First-principles data

compound, space group, system, functional, result
ZnSiO3, C2/m, -, DFT-PBE, lowest optical phonon at the zone centre (negative if imaginary) 104.6 cm⁻¹
MnGa4, "Im-3m, cubic", "+2.4% (001) biaxial strain, out-of-plane dimension fixed", DFT (r2SCAN), net moment 0.00 μB/atom
CdZnO2, R3m, -1% biaxial strain in the (0001) plane, DFT-PBE, "energy relative to the unstrained cell 1.522 meV/atom; mean in-plane stress, positive in tension -1.538 GPa"
Au2CuSn3, "C2/m, monoclinic", "+2% strain along [010], no Poisson relaxation", DFT-PBEsol, mean distance to the nearest neighbour 2.716 Å; shortest distance from Cu to its first shell of neighbours 2.678 Å; longest distance from Cu to its first shell of neighbours 2.764 Å